Simulation summary

amorphous Ge0.28Te0.33Se0.39 | r²SCAN (remark: a learned potential made the glass) | static dielectric constant ε_0 14.143